Calculations on a Br atom (bonded to Br) of intact adsorbed Br2 on bare, unpassivated (0001) surface of the α polymorph of Al₂O₃ (0.73 nm⁻² coverage) with r2SCAN on r2SCAN+rVV10 geometries yield a net Bader charge of the bromine atom in the ground state of -0.11 e.